- In3Ge2Bi2 (C2/m, #12): AM05 density of states within about 0.2 eV of the Fermi energy 0.396 states/eV per atom
- In5Ga3Sb8 (R3m, #160): DFT (PBEsol) elastic modulus C44 20.50 GPa, Poisson's ratio (Hill) 0.286, Vickers hardness (empirical model) 3.388 GPa, speed of sound (longitudinal, polycrystalline) 3.647 km/s, transverse sound velocity vt of the polycrystalline aggregate 1.995 km/s, ΘD (elastic) 207.9 K
- TaNb3V2C3 (P3m1, #156): PET-MAD-S 1.6 (machine-learned potential) ΔEf -0.58 eV per atom
- Al4P3Sb (P3m1, #156): DFT-LDA ΔEf -0.43 eV per atom
- CsRbHfBr6 (I-4, #82): DFT (PBEsol) bulk modulus 12 GPa
- HfTi2N (Cmmm): HSE03 density of states within about 0.2 eV of the Fermi energy 0.320 states/eV per atom, mean Fermi speed 4.509 10⁵ m/s
- Fr2ZnCdI6 (P-3m1, #164): PET-MAD-S 1.6 (machine-learned potential) volume per atom 41.6 A^3/atom
- Si6MoWCo4 (I4/mmm): DFT-LDA (remark: doubtful: it includes the strain energy of another functional's geometry) ΔEf -0.37 eV per atom
- Mg2PbHgTe4 (P3m1): r2SCAN meta-GGA (remark: without LO-TO splitting) maximum zone-center phonon frequency (no LO-TO splitting) 249 cm-1
- Mg3Cd2ZnSe6 (P-4m2, #115): PET-OMat-S (machine-learned potential) ΔEf -0.94 eV per atom
- WVC2 (P31m, #157): PET-OMat-S (machine-learned potential) elastic modulus C44 144.8 GPa, Poisson's ratio (Hill) 0.293, speed of sound (longitudinal, polycrystalline) 6.833 km/s, transverse sound velocity vt of the polycrystalline aggregate 3.694 km/s, ΘD (elastic) 559.2 K
- NaAgCdPbO4 (I-4, #82): DFT (PBEsol) lowest zone-center optical phonon frequency (negative if imaginary) 32.00 cm-1